Relaxed structures from a DFT study of a vacancy of Si next to interstitial H in SiC (P63mc)

They can include metastable forms and reference structures, such as a clean host or a free molecule. Learned potentials proposed many of the starting structures, and made any amorphous part.

A periodic cell (C200HSi199, net moment 1 μB), relaxed in HSE06:
400
Lattice="15.3642 0 0 -7.6821 13.3058 0 0 0 20.1129" pbc="T T T"
Si 0 0 -0.001
Si 3.072 0 -0.001
Si 6.145 0 -0.002
Si 12.291 0 -0.002
Si 1.536 2.662 -0.002
Si 0 5.323 -0.002
Si 3.072 5.323 -0.002
Si 9.218 5.319 0
Si -4.61 7.982 -0.001
Si 1.536 7.984 -0.002
Si 7.682 7.982 -0.001
Si -6.146 10.644 -0.001
Si -3.074 10.644 -0.001
Si 6.146 10.644 -0.001
C 7.502 2.756 1.809
C 10.934 2.755 1.809
C 1.536 13.119 1.807
C -1.519 2.661 1.885
C 1.536 2.662 1.884
C 4.591 2.661 1.885
C -3.066 5.332 1.885
C 0.001 5.323 1.885
C 3.072 5.323 1.885
C 6.138 5.332 1.885
C 9.218 5.325 1.888
C -4.61 7.984 1.886
C -1.536 7.984 1.884
C 1.536 7.985 1.885
C 4.608 7.984 1.884
C 7.682 7.984 1.886
C -6.146 10.644 1.886
C -3.076 10.643 1.886
C -0.006 10.637 1.885
C 3.078 10.637 1.885
C 6.148 10.643 1.886
C -7.68 13.304 1.886
C -4.612 13.304 1.886
C -1.545 13.303 1.886
C 4.617 13.303 1.886
Si 0.007 1.772 2.515
Si 3.065 1.772 2.515
Si 6.126 1.762 2.524
Si 12.31 1.762 2.524
Si -1.535 4.435 2.514
Si 1.536 4.436 2.514
Si 4.607 4.435 2.514
Si 7.686 4.449 2.526
Si 10.75 4.449 2.526
Si -3.072 7.102 2.516
Si 0 7.097 2.514
Si 3.072 7.097 2.514
Si 6.144 7.102 2.516
Si 9.218 7.099 2.516
Si -4.611 9.757 2.515
Si -1.541 9.755 2.516
Si 1.536 9.759 2.514
Si 4.613 9.755 2.516
Si 7.683 9.757 2.515
Si -6.146 12.417 2.515
Si -3.079 12.416 2.516
Si -0.02 12.42 2.525
Si 3.092 12.42 2.525
Si 6.151 12.416 2.516
H 9.219 1.78 3.392
C 0.002 1.774 4.407
C 3.071 1.774 4.407
C 6.142 1.773 4.411
C 12.295 1.773 4.411
C -1.536 4.436 4.407
C 1.536 4.435 4.406
C 4.608 4.436 4.407
C 7.682 4.438 4.412
C 10.755 4.438 4.412
C -3.073 7.098 4.407
C 0 7.097 4.406
C 3.072 7.097 4.406
C 6.145 7.098 4.407
C 9.218 7.097 4.408
C -4.61 9.758 4.407
C -1.538 9.758 4.407
C 1.536 9.759 4.406
C 4.61 9.758 4.407
C 7.682 9.758 4.407
C -6.146 12.418 4.407
C -3.074 12.418 4.408
C -0.003 12.42 4.411
C 3.075 12.42 4.41
C 6.146 12.418 4.408
C 9.218 1.778 4.489
Si 0.001 0 5.029
Si 3.072 0 5.029
Si 6.143 0 5.032
Si 12.293 0 5.032
Si -1.534 2.662 5.029
Si 1.536 2.662 5.029
Si 4.606 2.662 5.029
Si 7.674 2.666 5.038
Si 10.763 2.666 5.038
Si -3.072 5.324 5.029
Si 0 5.323 5.027
Si 3.072 5.323 5.027
Si 6.144 5.324 5.029
Si 9.218 5.323 5.033
Si -4.61 7.984 5.029
Si -1.536 7.984 5.028
Si 1.536 7.984 5.027
Si 4.609 7.984 5.028
Si 7.682 7.984 5.029
Si -6.146 10.645 5.028
Si -3.074 10.644 5.029
Si -0.001 10.644 5.028
Si 3.073 10.644 5.028
Si 6.146 10.645 5.029
Si 1.536 13.3 5.037
C 0 0 6.915
C 3.072 0 6.915
C 6.144 0 6.917
C 12.292 0 6.917
C -1.536 2.662 6.915
C 1.536 2.662 6.915
C 4.608 2.662 6.915
C 7.677 2.664 6.923
C 10.76 2.664 6.923
C -3.072 5.323 6.915
C 0 5.323 6.914
C 3.072 5.323 6.914
C 6.144 5.323 6.915
C 9.218 5.323 6.917
C -4.61 7.984 6.915
C -1.537 7.984 6.914
C 1.536 7.984 6.913
C 4.609 7.984 6.914
C 7.682 7.984 6.915
C -6.146 10.645 6.914
C -3.073 10.645 6.915
C -0.001 10.645 6.915
C 3.073 10.645 6.915
C 6.146 10.645 6.915
C 1.536 13.302 6.922
Si 1.536 0.888 7.543
Si 4.608 0.888 7.544
Si 7.681 0.888 7.545
Si 10.755 0.888 7.546
Si 13.828 0.888 7.544
Si 0 3.549 7.543
Si 3.072 3.549 7.543
Si 6.143 3.55 7.547
Si 9.218 3.549 7.545
Si 12.293 3.55 7.547
Si -1.536 6.21 7.543
Si 1.536 6.21 7.542
Si 4.608 6.21 7.543
Si 7.681 6.21 7.544
Si 10.755 6.21 7.544
Si -3.073 8.871 7.543
Si 0 8.871 7.543
Si 3.072 8.871 7.543
Si 6.145 8.871 7.543
Si 9.218 8.871 7.543
Si -4.61 11.532 7.543
Si -1.537 11.532 7.544
Si 1.536 11.53 7.547
Si 4.609 11.532 7.544
Si 7.682 11.532 7.543
C 1.536 0.887 9.435
C 4.608 0.888 9.435
C 7.681 0.887 9.437
C 10.755 0.887 9.437
C 13.828 0.888 9.435
C 0 3.549 9.435
C 3.072 3.549 9.435
C 6.143 3.55 9.438
C 9.218 3.549 9.437
C 12.293 3.55 9.438
C -1.536 6.21 9.435
C 1.536 6.21 9.434
C 4.608 6.21 9.435
C 7.681 6.21 9.435
C 10.755 6.21 9.435
C -3.073 8.871 9.435
C 0 8.871 9.434
C 3.072 8.871 9.434
C 6.145 8.871 9.435
C 9.218 8.871 9.435
C -4.61 11.532 9.435
C -1.537 11.532 9.435
C 1.536 11.53 9.437
C 4.609 11.532 9.435
C 7.682 11.532 9.435
Si 0 0 10.056
Si 3.072 0 10.056
Si 6.145 0 10.056
Si 9.218 0 10.056
Si 12.291 0 10.056
Si -1.536 2.662 10.057
Si 1.536 2.662 10.056
Si 4.608 2.662 10.057
Si 7.681 2.662 10.056
Si 10.755 2.662 10.056
Si -3.072 5.323 10.057
Si 0 5.323 10.055
Si 3.072 5.323 10.055
Si 6.145 5.323 10.057
Si 9.218 5.323 10.056
Si -4.61 7.984 10.056
Si -1.537 7.984 10.055
Si 1.536 7.984 10.055
Si 4.609 7.984 10.055
Si 7.682 7.984 10.056
Si -6.146 10.645 10.056
Si -3.073 10.645 10.056
Si -0.001 10.644 10.056
Si 3.073 10.644 10.056
Si 6.146 10.645 10.056
C 0 0 11.941
C 3.072 0 11.941
C 6.145 0 11.941
C 9.218 0 11.942
C 12.292 0 11.941
C -1.536 2.661 11.942
C 1.536 2.661 11.941
C 4.608 2.661 11.942
C 7.681 2.662 11.942
C 10.755 2.662 11.942
C -3.073 5.323 11.942
C 0 5.323 11.941
C 3.072 5.323 11.941
C 6.145 5.323 11.942
C 9.218 5.323 11.942
C -4.61 7.984 11.942
C -1.537 7.984 11.941
C 1.536 7.984 11.941
C 4.609 7.984 11.941
C 7.682 7.984 11.942
C -6.146 10.645 11.942
C -3.074 10.645 11.941
C -0.001 10.644 11.942
C 3.073 10.644 11.942
C 6.146 10.645 11.941
Si 0 1.774 12.57
Si 3.072 1.774 12.57
Si 6.145 1.774 12.569
Si 9.218 1.774 12.569
Si 12.291 1.774 12.569
Si -1.536 4.436 12.57
Si 1.536 4.435 12.57
Si 4.609 4.436 12.57
Si 7.682 4.436 12.569
Si 10.755 4.436 12.569
Si -3.073 7.097 12.57
Si 0 7.097 12.57
Si 3.073 7.097 12.57
Si 6.145 7.097 12.57
Si 9.218 7.097 12.57
Si -4.61 9.758 12.57
Si -1.537 9.758 12.57
Si 1.536 9.758 12.57
Si 4.609 9.758 12.57
Si 7.682 9.758 12.57
Si -6.146 12.419 12.57
Si -3.074 12.419 12.57
Si -0.001 12.419 12.569
Si 3.073 12.419 12.569
Si 6.146 12.419 12.57
C 0.001 1.773 14.461
C 3.072 1.773 14.461
C 6.145 1.774 14.46
C 9.218 1.774 14.46
C 12.292 1.774 14.46
C -1.536 4.436 14.461
C 1.536 4.435 14.462
C 4.609 4.436 14.461
C 7.682 4.436 14.461
C 10.755 4.436 14.461
C -3.073 7.098 14.461
C 0 7.097 14.462
C 3.073 7.097 14.462
C 6.145 7.098 14.461
C 9.218 7.097 14.462
C -4.61 9.758 14.462
C -1.538 9.757 14.461
C 1.536 9.758 14.461
C 4.61 9.757 14.461
C 7.682 9.758 14.462
C -6.146 12.418 14.462
C -3.074 12.418 14.461
C -0.001 12.419 14.46
C 3.073 12.419 14.46
C 6.146 12.418 14.461
Si 0 0 15.083
Si 3.072 0 15.083
Si 6.144 0 15.081
Si 9.218 0 15.079
Si 12.292 0 15.081
Si -1.536 2.661 15.08
Si 1.536 2.661 15.083
Si 4.608 2.661 15.08
Si 7.681 2.662 15.079
Si 10.755 2.662 15.079
Si -3.073 5.324 15.081
Si 0 5.323 15.083
Si 3.072 5.323 15.083
Si 6.145 5.324 15.081
Si 9.218 5.323 15.082
Si -4.61 7.984 15.083
Si -1.537 7.984 15.083
Si 1.536 7.984 15.083
Si 4.609 7.984 15.083
Si 7.682 7.984 15.083
Si -6.146 10.645 15.084
Si -3.074 10.645 15.083
Si -0.001 10.644 15.08
Si 3.074 10.644 15.08
Si 6.146 10.645 15.083
C 0 0 16.969
C 3.072 0 16.969
C 6.144 -0.001 16.966
C 9.218 -0.001 16.964
C 12.293 -0.001 16.966
C -1.534 2.66 16.965
C 1.536 2.661 16.969
C 4.606 2.66 16.965
C 7.681 2.662 16.965
C 10.756 2.662 16.965
C -3.073 5.325 16.965
C 0 5.323 16.969
C 3.072 5.323 16.969
C 6.145 5.325 16.965
C 9.218 5.323 16.968
C -4.61 7.983 16.97
C -1.537 7.984 16.969
C 1.536 7.984 16.969
C 4.609 7.984 16.969
C 7.682 7.983 16.97
C -6.146 10.644 16.97
C -3.074 10.644 16.97
C -0.002 10.644 16.965
C 3.075 10.644 16.965
C 6.146 10.644 16.97
Si 1.536 0.887 17.598
Si 4.608 0.887 17.597
Si 7.68 0.886 17.589
Si 10.756 0.886 17.589
Si 13.828 0.887 17.597
Si 0 3.548 17.597
Si 3.072 3.548 17.597
Si 9.218 3.549 17.592
Si 6.141 3.55 17.588
Si 12.295 3.55 17.588
Si -1.537 6.21 17.597
Si 1.536 6.21 17.598
Si 4.609 6.21 17.597
Si 7.682 6.209 17.598
Si 10.755 6.209 17.598
Si -3.073 8.87 17.598
Si -0.001 8.871 17.597
Si 3.073 8.871 17.597
Si 6.145 8.87 17.598
Si 9.218 8.87 17.599
Si -4.61 11.532 17.599
Si -1.537 11.532 17.597
Si 1.536 11.528 17.588
Si 4.609 11.532 17.597
Si 7.682 11.532 17.599
C 1.536 0.887 19.49
C 4.609 0.887 19.49
C 7.679 0.886 19.48
C 10.757 0.886 19.48
C 13.828 0.887 19.49
C 0.001 3.549 19.489
C 3.071 3.549 19.489
C 9.218 3.547 19.484
C 6.137 3.552 19.475
C 12.3 3.552 19.475
C -1.536 6.21 19.489
C 1.536 6.21 19.49
C 4.609 6.21 19.489
C 7.682 6.208 19.491
C 10.754 6.208 19.491
C -3.074 8.87 19.491
C -0.001 8.871 19.489
C 3.073 8.871 19.489
C 6.146 8.87 19.491
C 9.218 8.87 19.491
C -4.61 11.532 19.491
C -1.537 11.532 19.49
C 1.536 11.523 19.475
C 4.609 11.532 19.49
C 7.682 11.531 19.491
Si 9.218 0.005 20.083
Si -1.535 2.662 20.111
Si 4.608 2.662 20.111
Si 7.682 2.658 20.088
Si 10.754 2.658 20.088
Si -3.072 5.321 20.11
Si 6.145 5.321 20.11
Si -1.537 7.984 20.111
Si 4.609 7.984 20.111
Si 0 10.645 20.11
Si 3.072 10.645 20.11

A periodic cell (C200HSi199, charge -1, net moment 2 μB), relaxed in HSE06:
400
Lattice="15.3642 0 0 -7.6821 13.3058 0 0 0 20.1129" pbc="T T T"
Si 0 0.01 0.007
Si 3.066 0.004 0.003
Si 6.143 0.002 0.001
Si 9.22 0.002 0.001
Si 12.298 0.004 0.003
Si -1.529 2.657 0.007
Si 1.528 2.657 0.007
Si 4.603 2.663 0.001
Si 7.682 2.662 0
Si 10.761 2.663 0.001
Si 0 5.315 0.003
Si 3.071 5.317 0.001
Si 6.144 5.322 -0.001
Si 9.22 5.322 -0.001
Si 12.293 5.317 0.001
Si -4.61 7.984 0
Si -1.537 7.982 0.001
Si 1.536 7.982 0.001
Si 4.61 7.984 0
Si 7.682 7.985 -0.001
Si -3.075 10.646 0.001
Si 0 10.645 0
Si 3.075 10.646 0.001
Si 6.15 10.65 0.001
Si 9.214 10.65 0.001
C 1.657 2.731 1.827
C 13.707 2.731 1.827
C 7.682 13.167 1.827
C 6.147 -0.001 1.887
C 9.217 -0.001 1.887
C 4.618 2.658 1.888
C 7.682 2.661 1.885
C 10.746 2.658 1.888
C -3.075 5.332 1.888
C 0 5.328 1.887
C 3.074 5.332 1.888
C 6.145 5.323 1.886
C 9.219 5.323 1.886
C -4.609 7.984 1.885
C -1.536 7.986 1.887
C 1.536 7.986 1.887
C 4.609 7.984 1.885
C 7.682 7.984 1.886
C -6.138 10.639 1.888
C -3.071 10.645 1.887
C 0 10.645 1.886
C 3.071 10.645 1.887
C 6.138 10.639 1.888
C -4.605 13.304 1.887
C 4.604 13.304 1.887
Si 3.054 1.772 2.513
Si 6.146 1.774 2.513
Si 9.218 1.774 2.513
Si 12.31 1.772 2.513
Si -1.525 4.421 2.513
Si 1.524 4.421 2.513
Si 4.604 4.433 2.511
Si 7.682 4.435 2.512
Si 10.76 4.433 2.511
Si -3.073 7.097 2.513
Si 0 7.094 2.513
Si 3.073 7.097 2.513
Si 6.145 7.097 2.512
Si 9.219 7.097 2.512
Si -4.609 9.758 2.513
Si -1.537 9.758 2.514
Si 1.536 9.758 2.514
Si 4.609 9.758 2.513
Si 7.682 9.764 2.511
Si -6.153 12.437 2.513
Si -3.076 12.421 2.513
Si 0 12.419 2.514
Si 3.075 12.421 2.513
Si 6.152 12.437 2.513
H 0 1.775 3.42
C 3.073 1.774 4.41
C 6.147 1.774 4.407
C 9.217 1.774 4.407
C 12.291 1.774 4.41
C -1.536 4.436 4.41
C 1.536 4.436 4.41
C 4.609 4.435 4.406
C 7.682 4.436 4.406
C 10.755 4.435 4.406
C -3.073 7.098 4.407
C 0 7.097 4.408
C 3.073 7.098 4.407
C 6.145 7.097 4.406
C 9.218 7.097 4.406
C -4.608 9.757 4.407
C -1.536 9.758 4.407
C 1.536 9.758 4.407
C 4.608 9.757 4.407
C 7.682 9.758 4.406
C -6.145 12.419 4.41
C -3.073 12.419 4.408
C 0 12.419 4.407
C 3.072 12.419 4.408
C 6.145 12.419 4.41
C 0 1.775 4.515
Si 3.069 0.002 5.026
Si 6.145 0 5.026
Si 9.219 0 5.026
Si 12.294 0.002 5.026
Si 1.541 2.664 5.039
Si 4.606 2.66 5.024
Si 7.682 2.661 5.025
Si 10.757 2.66 5.024
Si 13.823 2.664 5.039
Si -3.07 5.321 5.024
Si 0 5.319 5.026
Si 3.07 5.321 5.024
Si 6.144 5.322 5.024
Si 9.22 5.322 5.024
Si -4.609 7.984 5.025
Si -1.536 7.983 5.026
Si 1.536 7.983 5.026
Si 4.608 7.984 5.025
Si 7.682 7.985 5.024
Si -6.146 10.648 5.024
Si -3.073 10.646 5.026
Si 0 10.645 5.026
Si 3.073 10.646 5.026
Si 6.145 10.648 5.024
Si 7.682 13.301 5.039
C 3.073 0 6.916
C 6.146 0 6.914
C 9.218 0 6.914
C 12.291 0 6.916
C 1.543 2.666 6.929
C 4.61 2.662 6.915
C 7.682 2.662 6.914
C 10.754 2.662 6.915
C 13.821 2.665 6.929
C -3.074 5.323 6.915
C 0 5.323 6.916
C 3.074 5.323 6.915
C 6.146 5.323 6.913
C 9.218 5.323 6.913
C -4.61 7.984 6.914
C -1.537 7.984 6.914
C 1.536 7.984 6.914
C 4.609 7.984 6.914
C 7.682 7.984 6.913
C -6.146 10.644 6.915
C -3.073 10.645 6.914
C 0 10.645 6.914
C 3.073 10.645 6.914
C 6.146 10.644 6.915
C 7.682 13.298 6.929
Si 1.536 0.888 7.545
Si 4.608 0.888 7.541
Si 7.682 0.888 7.541
Si 10.756 0.888 7.541
Si 13.828 0.888 7.545
Si 0 3.548 7.545
Si 3.075 3.55 7.547
Si 6.145 3.548 7.541
Si 9.219 3.548 7.541
Si 12.289 3.55 7.547
Si -1.537 6.209 7.541
Si 1.536 6.209 7.541
Si 4.609 6.21 7.541
Si 7.682 6.21 7.54
Si 10.755 6.21 7.541
Si -3.073 8.871 7.541
Si 0 8.871 7.541
Si 3.073 8.871 7.541
Si 6.145 8.871 7.541
Si 9.218 8.871 7.541
Si -4.61 11.533 7.541
Si -1.537 11.532 7.541
Si 1.537 11.532 7.541
Si 4.61 11.533 7.541
Si 7.682 11.53 7.547
C 1.537 0.887 9.438
C 4.609 0.888 9.435
C 7.682 0.888 9.434
C 10.754 0.888 9.435
C 13.827 0.887 9.438
C 0 3.549 9.438
C 6.146 3.549 9.434
C 9.218 3.549 9.434
C 3.075 3.55 9.439
C 12.288 3.55 9.439
C -1.537 6.21 9.435
C 1.537 6.21 9.435
C 4.61 6.21 9.434
C 7.682 6.21 9.434
C 10.754 6.21 9.434
C -3.073 8.871 9.434
C 0 8.871 9.434
C 3.073 8.871 9.434
C 6.146 8.87 9.434
C 9.218 8.87 9.434
C -4.61 11.532 9.435
C -1.537 11.532 9.434
C 1.536 11.532 9.434
C 4.609 11.532 9.435
C 7.682 11.529 9.439
Si 0 0 10.056
Si 3.073 0 10.056
Si 6.145 0.001 10.055
Si 9.218 0.001 10.055
Si 12.291 0 10.056
Si -1.537 2.662 10.056
Si 1.537 2.662 10.056
Si 4.61 2.662 10.056
Si 7.682 2.662 10.055
Si 10.754 2.662 10.056
Si -3.074 5.323 10.056
Si 0 5.323 10.056
Si 3.073 5.323 10.056
Si 6.146 5.323 10.055
Si 9.218 5.323 10.055
Si -4.61 7.984 10.055
Si -1.537 7.984 10.055
Si 1.536 7.984 10.055
Si 4.609 7.984 10.055
Si 7.682 7.984 10.055
Si -6.146 10.644 10.056
Si -3.073 10.645 10.055
Si 0 10.645 10.055
Si 3.073 10.645 10.055
Si 6.145 10.644 10.056
C 0 0 11.942
C 3.073 0 11.942
C 6.146 0 11.941
C 9.218 0 11.941
C 12.29 0 11.942
C -1.537 2.662 11.942
C 1.537 2.662 11.942
C 4.61 2.661 11.942
C 7.682 2.662 11.941
C 10.754 2.661 11.942
C -3.073 5.324 11.942
C 0 5.324 11.942
C 3.073 5.324 11.942
C 6.146 5.323 11.941
C 9.218 5.323 11.941
C -4.609 7.984 11.941
C -1.536 7.984 11.941
C 1.536 7.984 11.941
C 4.609 7.984 11.941
C 7.682 7.984 11.941
C -6.145 10.644 11.942
C -3.073 10.645 11.941
C 0 10.645 11.942
C 3.072 10.645 11.941
C 6.145 10.644 11.942
Si 0 1.775 12.57
Si 3.073 1.774 12.571
Si 6.146 1.774 12.571
Si 9.218 1.774 12.571
Si 12.291 1.774 12.571
Si -1.537 4.436 12.571
Si 1.536 4.436 12.571
Si 4.609 4.436 12.571
Si 7.682 4.436 12.571
Si 10.755 4.436 12.571
Si -3.073 7.097 12.571
Si 0 7.097 12.571
Si 3.073 7.098 12.571
Si 6.145 7.097 12.571
Si 9.218 7.097 12.571
Si -4.609 9.758 12.571
Si -1.537 9.758 12.571
Si 1.536 9.758 12.571
Si 4.609 9.758 12.571
Si 7.682 9.758 12.571
Si -6.146 12.419 12.571
Si -3.073 12.419 12.571
Si 0 12.419 12.571
Si 3.072 12.419 12.571
Si 6.145 12.419 12.571
C 0 1.775 14.46
C 3.073 1.774 14.461
C 6.146 1.774 14.461
C 9.217 1.774 14.461
C 12.291 1.774 14.461
C -1.537 4.436 14.461
C 1.536 4.436 14.461
C 4.609 4.436 14.461
C 7.682 4.436 14.462
C 10.755 4.436 14.461
C -3.073 7.098 14.461
C 0 7.098 14.462
C 3.073 7.098 14.461
C 6.145 7.097 14.462
C 9.218 7.097 14.462
C -4.608 9.758 14.461
C -1.536 9.758 14.462
C 1.536 9.758 14.462
C 4.608 9.758 14.461
C 7.682 9.758 14.461
C -6.145 12.419 14.461
C -3.072 12.419 14.462
C 0 12.419 14.462
C 3.072 12.419 14.462
C 6.145 12.419 14.461
Si 0 0.001 15.084
Si 3.073 0 15.084
Si 6.145 0 15.085
Si 9.218 0 15.085
Si 12.291 0 15.084
Si -1.536 2.661 15.084
Si 1.536 2.661 15.084
Si 4.61 2.661 15.083
Si 7.682 2.661 15.085
Si 10.754 2.661 15.083
Si -3.073 5.324 15.083
Si 0 5.323 15.085
Si 3.072 5.324 15.083
Si 6.145 5.323 15.085
Si 9.219 5.323 15.085
Si -4.609 7.984 15.085
Si -1.537 7.984 15.085
Si 1.536 7.984 15.085
Si 4.609 7.984 15.085
Si 7.682 7.984 15.085
Si -6.145 10.645 15.083
Si -3.073 10.645 15.085
Si 0 10.645 15.085
Si 3.073 10.645 15.085
Si 6.144 10.645 15.083
C 0 0 16.964
C 3.073 0 16.967
C 6.146 0 16.97
C 9.218 0 16.97
C 12.291 0 16.967
C -1.537 2.662 16.964
C 1.537 2.662 16.964
C 4.611 2.66 16.965
C 7.682 2.661 16.969
C 10.753 2.66 16.965
C -3.073 5.325 16.965
C 0 5.323 16.967
C 3.073 5.325 16.965
C 6.145 5.323 16.969
C 9.218 5.323 16.969
C -4.609 7.984 16.969
C -1.537 7.984 16.97
C 1.536 7.984 16.97
C 4.609 7.984 16.969
C 7.682 7.984 16.969
C -6.144 10.644 16.965
C -3.073 10.645 16.97
C 0 10.645 16.97
C 3.073 10.645 16.97
C 6.144 10.644 16.965
Si 1.536 0.888 17.6
Si 4.608 0.888 17.601
Si 7.682 0.888 17.601
Si 10.756 0.888 17.601
Si 13.828 0.888 17.6
Si 0 3.548 17.6
Si 3.074 3.55 17.595
Si 6.145 3.548 17.6
Si 9.219 3.548 17.6
Si 12.289 3.55 17.595
Si -1.536 6.208 17.601
Si 1.536 6.208 17.601
Si 4.608 6.209 17.6
Si 7.682 6.21 17.6
Si 10.756 6.209 17.6
Si -3.073 8.871 17.601
Si 0 8.871 17.601
Si 3.073 8.871 17.601
Si 6.145 8.872 17.6
Si 9.218 8.872 17.6
Si -4.611 11.533 17.601
Si -1.537 11.532 17.601
Si 1.537 11.532 17.601
Si 4.61 11.533 17.601
Si 7.682 11.53 17.595
C 1.537 0.887 19.482
C 4.608 0.887 19.491
C 7.682 0.887 19.491
C 10.756 0.887 19.491
C 13.827 0.887 19.482
C 0 3.549 19.482
C 6.145 3.548 19.49
C 9.218 3.548 19.49
C 3.077 3.551 19.473
C 12.287 3.551 19.473
C -1.536 6.209 19.491
C 1.536 6.209 19.491
C 4.608 6.21 19.49
C 7.682 6.21 19.491
C 10.755 6.21 19.49
C -3.073 8.871 19.491
C 0 8.871 19.491
C 3.072 8.871 19.491
C 6.145 8.871 19.49
C 9.219 8.871 19.49
C -4.61 11.533 19.491
C -1.537 11.532 19.491
C 1.536 11.532 19.491
C 4.609 11.533 19.491
C 7.682 11.527 19.473
